Computed values

Ga1 N1, S on the N site neighboring a Ga monovacancy, charge +1, spin 3/2, about C3v symmetry, nucleus: Ga with 4 N at 1.93 to 1.94 Å, 1.94 Å from the atom with the most spin, mean of 3 alike
functional: r²SCAN on HSE06 geometries
remark: the ground state is unsure
⁶⁹Ga quadrupole coupling constant: 10.1 MHz
N↑ − N↓ in the atom's Voronoi cell: -0.003 electrons

beta-Ga₂O₃, Mg on the Ga site neighboring Zn on the Ga site, charge -1, spin 1/2, on the Ga site with 4 O at a mean 1.84 Å and the Ga site with 6 O at a mean 2.00 Å, about C1 symmetry, nucleus: Ga with 4 O at 1.81 to 1.88 Å, 1.88 Å from the atom with the most spin
functional: r²SCAN on HSE06 geometries
⁶⁹Ga quadrupole coupling constant: 21.9 MHz
N↑ − N↓ in the atom's Voronoi cell: -0.006 electrons